Computed values

W/o-ZrO2/W stack in short circuit ((001)-oriented Pca2_1 film, (110)-oriented metal), 8 cation planes thick, bcc W strained to fit the film, abrupt single-domain model, polarization counted from cubic fluorite, with 1/2 O removed for each outermost cation at its top interface, polarized toward the top interface by LDA on r²SCAN+rVV10 geometries (remark: the same calculation in HSE06 missed its lab check) -> electron barrier (interface that the polarization points away from) 1.24 eV, electron barrier (interface that the polarization points toward) 1.06 eV, hole barrier (interface that the polarization points away from) 2.58 eV, hole barrier (interface that the polarization points toward) 2.75 eV
Ge [Fd-3m, cubic], He interstitial at the perfect screw (0°) dislocation, Burgers vector 1/2⟨110⟩, line along ⟨110⟩, core structure: glide set, reconstructed with a double period, one defect per 16.1 Å of line by r2SCAN (remark: this method missed its lab check in Si; the clean core has a lower form, which was corrected for) -> binding energy to the dislocation (positive if they attract, Fermi level 0.05 eV above the valence band) 0.52 eV, binding energy to the dislocation (positive if they attract, Fermi level 0.15 eV above the valence band) 0.52 eV
rutile-type TiO2 with 1 La and 1 P substituted on the Ti sublattice per 16-formula-unit cell, lowest arrangement found, stress-free, space group P1, the ideal rutile cell's axes a ≤ b, single domain at 0 K and fixed strain by PBEsol (remark: the same calculation in r2SCAN+rVV10 missed its lab check; the rutile cell is partly reconstructed; the rutile cell can't hold a distortion that may lower it; the cell is polar, so this may be a frozen ferroelectric's response; undoped rutile TiO2 comes out much too soft) -> mean static permittivity 78.6, static permittivity along a 64.9, static permittivity along b 71.9, static permittivity along c 99.0
gaseous RuH2(CO), name: carbonyldihydridoruthenium by G0W0@ωB97X-D3(BJ)//ωB97X-D3(BJ) (remark: not checked against measurements) -> binding energy of occupied level 7 (counted from the highest, with levels of like energy grouped) 33.8 eV
solid Fe(C8H13SeSi)(C5H5) (C8H13SeSi has SMILES C[Si](C)(C)[Se]c1ccc[cH-]1), molecular crystal, space group Pnma, 4 formula units per primitive cell by PBE0-D4//rev-vdW-DF2 (remark: the same calculation in rev-vdW-DF2 missed its lab check on differences between like compounds) -> static sublimation energy (no vibrations) 104.8 kJ/mol, sublimation enthalpy at 298 K 99.8 kJ/mol, D4 dispersion part of the static sublimation energy 114.4 kJ/mol
two-layer MoSSe stack with atomic planes S, Mo, Se, Se, Mo, S from bottom to top, in the intermediate stacking halfway between AbA BcB and AbA CaC, at +4% biaxial strain, sites lettered from the bottom, anions in capitals by optB86b-vdW (remark: not checked against measurements; sensitive to the choice of valence shells) -> energy relative to AbA BcB stacking 17.97 meV per unit cell, interlayer spacing between the facing atomic planes 3.268 Å
fluorine interstitial (F_i) in amorphous Ga-Zn oxide with Ga:Zn = 5:1, mean over sites, Fermi level at the conduction band minimum, against ½F2 by HSE06 (remark: a learned potential made the glass; not checked against measurements) -> formation energy (charge -1) -3.62 eV
HfF4 (100) with one HfF4 unit added, reaction Hf(Me2amd)2* + 2 F* → HfF2(Me2amd)2(g) (Me2amd = N,N'-dimethylacetamidinate) at the added Hf atom (originally bonded to 6 F), 1.52 nm² cell by r²SCAN+rVV10 (remark: not checked against measurements) -> desorption energy of the etch product 3.37 eV
antipolar orthorhombic Pbca HfO2 with an yttrium cation fraction of 12.5% and a compensating oxygen-vacancy concentration of 3.12% of O sites, clamped to the polar phase's (111) plane at -2% biaxial strain, in its own lowest orientation, one quasi-random Hf28Y4O62 cell by r²SCAN+rVV10 -> volume per cation site 33.10 Å³, mean in-plane stress (positive if tensile) -6.9 GPa
Mo diffusion in bulk fcc Ir by PBEsol (remark: the same calculation in r2SCAN missed its lab check) -> migration barrier of the pair of substitutional Mo and a vacancy on Ir sites 3.13 eV
HCOOH* → HCO* + OH* on ruthenium(10-15) with a preadsorbed chd layer of 1.2 molecules per nm², 1.69 nm² cell, chd: 1,3-cyclohexadiene by optB88-vdW//rev-vdW-DF2 (remark: not checked against measurements) -> reaction energy (each species adsorbed separately) -0.66 eV
an In vacancy near the interface of pseudomorphic In0.5Ga0.5As on InP(001), 8.1 Å into the In0.5Ga0.5As from interface 1, at a site bonded to 4 As by HISS (remark: one site in one model; the defect moves or rebonds away from this site; not converged with the cell's size; the same calculation in HSE06 missed its lab check) -> transition level above valence band of In0.5Ga0.5As (+3/+1) 0.25 eV, transition level above valence band of In0.5Ga0.5As (+1/-2) 0.60 eV
model structure 3 for the SiO2-on-Si(001) system, O atom (bonded to 2 Si at 1.62 to 1.63 Å with an angle of 143°; 4.3 Å from the defect's centre; 0.6 Å into the amorphous SiO2 from the interface) at a Si vacancy with added 2 H (charge 0; 3.4 Å into the Si from the interface) in a stack by HSE06 ΔSCF (remark: atoms' shifts narrowly missed their lab check; one small model of the interface) -> core-level O 1s binding-energy shift (relative to the same atom without the defect) -0.02 eV
hydroxylated wurtzite ZnO(0001) (5.6 bridging OH/nm²), O atom (bonded to C, and to Zn of the surface; accepting an H bond from O) of intact adsorbed HCOOH, coverage 0.92 per nm² by PBEsol ΔSCF on r²SCAN+rVV10 geometries (remark: not checked against measurements; the slab has an unscreened polarization field; at best metastable, as a reacted form is lower; a bond of the surface opens) -> core-level O 1s binding-energy shift (relative to O bonded to C in gaseous HCOOH) -4.44 eV
wurtzite Al0.75Sc0.25N with Si on 6.25% of the cation sites and compensating vacancies on 2.08% of the cation sites, (0001) film at +1% biaxial strain, one quasi-random Al32Sc12Si3N48 cell, uniform polarization reversal through the layered hexagonal structure by r²SCAN+rVV10 (remark: not checked against measurements) -> switching barrier 225.9 meV per formula unit, energy of the reversed state relative to the start, with the dopants left in place -0.2 meV per formula unit, spontaneous polarization (half the charge switched along c) 110.9 μC/cm²
outward F diffusion at the Si-terminated (112) surface of tetragonal MoSi2, the most weakly bound atom of an adsorbed layer of 9.7 F atoms/nm² (8 per cell), with the others left on the surface, from its most stable site up to 2.15 Å deep to that on the surface by rev-vdW-DF2 + harmonic transition-state theory (remark: not checked against measurements; a whole plane shifted sideways, so it may depend on the slab's size; a lower route may have been missed; rough, as the saddle is mainly a motion of other atoms) -> log10 of the rate constant in s⁻¹ (200 °C) 6.2, log10 of the rate constant in s⁻¹ (300 °C) 7.4, log10 of the rate constant in s⁻¹ (400 °C) 8.2
5-layer stack of H-MoTe2 in AbA BcB CaC BcB CaC stacking, sites lettered from the bottom, anions in capitals by HSE06 on r²SCAN+rVV10 geometries (remark: not checked against measurements) -> valence band maximum relative to the vacuum above (at Γ) -5.166 eV, share of the valence band maximum on layer 1 from the bottom 2 %, share of the valence band maximum on layer 2 from the bottom 20 %, share of the valence band maximum on layer 3 from the bottom 44 %, share of the valence band maximum on layer 4 from the bottom 28 %, share of the valence band maximum on layer 5 from the bottom 6 %
alpha-Al2O3 [R-3c], interstitial F, charge +1 by HSE06 -> distance from F to Al (the nearest Al) 1.80 Å, stretching force constant between F and Al (the nearest Al) 7.5 eV/Å², distance from F to Al (the 2nd nearest Al) 1.90 Å, stretching force constant between F and Al (the 2nd nearest Al) 2.6 eV/Å², distance from F to O (the nearest O) 2.09 Å, stretching force constant between F and O (the nearest O) 7.3 eV/Å²
heavily S-doped AlN (P6₃mc) at a doping level of 6.7×10²⁰ cm⁻³ (1.39% of N replaced), periodic array of neutral dopants, at the undoped r2SCAN lattice, site symmetry m, no spin-orbit coupling by LAK on r²SCAN geometries (remark: not checked against measurements) -> shift on doping of the lowest level into which the conduction band edge splits (majority spin) -1.375 eV, spectral weight of the lowest level into which the conduction band edge splits (majority spin) 9 %, shift on doping of the second-lowest level into which the conduction band edge splits (majority spin) 0.086 eV, spectral weight of the second-lowest level into which the conduction band edge splits (majority spin) 87 %
Al(CH3)2(OH) + H2O → Al(CH3)(OH)2 + CH4 (gas-phase protonolysis) by PW6B95-D3(BJ)//ωB97X-D3(BJ) (remark: the same calculation in ωB97M-V missed its lab check on activation energies) -> activation enthalpy at 298 K (from separated reactants, singlet path) -9.0 kJ/mol
ScClF2 + HF → ScF3 + HCl (gas-phase protonolysis) by CCSD(T)//ωB97X-D3(BJ) (remark: the same calculation in ωB97M-V missed its lab check on transition metals' reaction enthalpies) -> reaction enthalpy at 298 K -11.3 kJ/mol
SrF2 bulk [Fm-3m], etch reaction SrF2(s) + HI(g) → SrFI(g) + HF(g) by rev-vdW-DF2//r²SCAN+rVV10 (remark: only r2SCAN+rVV10 has a lab check's verdict) -> overall reaction energy per atom removed 3.88 eV
amorphous silicon oxycarbide with 9% C and no H (modelled as Si42C10O64), reaction Si-C + HCl → Si-Cl + H-C of one molecule with one Si-C bond, at one 1.97 Å bond picked for a low transition state, with the attacked Si bonded to 2 O and 2 C, and the leaving C to 4 Si at angles of 84°, 104° and 129° to the bond by rev-vdW-DF2 on r²SCAN+rVV10 geometries (remark: the same calculation in r2SCAN+rVV10 missed its lab check on reaction energies; the glass is a bond-switching model) -> reaction energy (from the free gas and the empty glass, negative if favourable) 0.37 eV
Pd2 Si1 [P-62m, hexagonal], Co dissolved, rich limits set by the pure elements or spontaneous vacancies, ignoring other compounds by PBEsol on r²SCAN geometries (remark: not checked against measurements; this route is in doubt) -> equilibrium activation energy of diffusion as an interstitial, from its most stable site (Pd-rich) 2.41 eV, equilibrium activation energy of diffusion as an interstitial, from its most stable site (Si-rich) 3.54 eV
C2H5(ads) → CH3(ads) + CH2(ads) on Ni2Al3(10-11) with Al termination by harmonic transition-state theory on RPBE//rev-vdW-DF2 -> log10 of the forward rate constant in s⁻¹ (200 °C) -6.7, log10 of the forward rate constant in s⁻¹ (300 °C) -3.2, log10 of the forward rate constant in s⁻¹ (400 °C) -0.7, log10 of the backward rate constant in s⁻¹ (300 °C, per site at unit coverages) -8.2
regular Si atom (as a self-trapping site) near the interface of HfO2/nitrided SiO2 on Si(001), 1.1 Å into the amorphous SiO2 from interface 3, the second interface of SiO2 with HfO2, at a site bonded to 2 N + 2 O, Fermi level at the VBM of Si by HSE06 (remark: one site in one model; not checked against measurements) -> formation energy from the neutral site as built (charge 0) 0.00 eV
the aqueous reaction Cl2 + SiH2(GeH3)2 → SiH2Cl(GeH3) + GeH3Cl, undissociated molecules at 1 mol/L in pure water, no explicit solvent by ωB97M-V/C-PCM//B3LYP-D4 (remark: checked against only a few measurements) -> Gibbs energy of reaction at 25 °C -320.5 kJ/mol
wurtzite-type AlN with calcium substituted on 16.7% and silicon on 16.7% of the cation sites, (0001) film at +1% biaxial strain, one quasi-random Al32Ca8Si8N48 cell, uniform polarization reversal through the layered hexagonal structure by LDA (remark: not checked against measurements) -> switching barrier 380.9 meV per formula unit, energy of the reversed state relative to the start, with the dopants left in place -7.6 meV per formula unit, spontaneous polarization (half the charge switched along c) 123.8 μC/cm²
perovskite-phase LaLuO3, (111) film at 0% biaxial strain, space group Pnma, pseudocubic axes a ≤ b ≤ c by PBEsol on r²SCAN+rVV10 geometries (remark: this method missed its lab check) -> optical permittivity along a 4.71, optical permittivity along b 4.71, optical permittivity along c 4.53
isolated Co adatom at a close-packed step edge of V(110) by PBEsol (remark: the same calculation in r2SCAN+rVV10 missed its lab check on barriers; the adatom is metastable, as it's lower once it enters or rearranges the surface; functionals disagree on its spin) -> hopping barrier on the upper terrace 0.332 eV, hopping barrier along the step's foot 0.339 eV, barrier for descending the step by a hop, from its upper edge 1.394 eV, Ehrlich-Schwoebel barrier by a hop (descent saddle less terrace saddle) 1.165 eV, barrier for descending the step by exchange, from its upper edge 0.230 eV, Ehrlich-Schwoebel barrier by exchange (descent saddle less terrace saddle) 0.002 eV
orthorhombic YF3 [Pnma, orthorhombic], hydrogen dopant on a fluorine site, on the 8d site with 3 Y + 8 F neighbours at a mean 2.55 Å, with the pure elements as reservoirs by HSE06 (remark: not checked against measurements) -> formation energy with Fermi level at valence band top (charge -4) 43.54 eV
near-interface Ga dangling bond with three N back-bonds at SiO2 on both polar faces of Al0.25Ga0.75N, 0.6 Å into the Al0.25Ga0.75N from interface 1, the metal face, (0001), of Al0.25Ga0.75N against SiO2, total charge 0, reaction: Ga-F + H2O → Ga-OH + HF by HSE06 (remark: one path at one site in one model; more than one step, with one saddle converged; not checked against measurements) -> forward barrier 1.21 eV